1. Bi6TiO8(PO4)2 (C2): r2SCAN meta-GGA field gradient Vzz (Ti) -12.2 ×10²¹ V/m², field gradient's asymmetry (Ti) 0.12, quadrupole coupling size (Ti) 72.8 MHz, highest NQR line (Ti) 15.6 MHz, field gradient Vzz (P) -3.96 ×10²¹ V/m², field gradient's asymmetry (P) 0.90
2. Ti₅Sn₃N (P6₃/mcm): r2SCAN meta-GGA permittivity at 633 nm (ε1) 2.9, permittivity at 633 nm (ε2) 19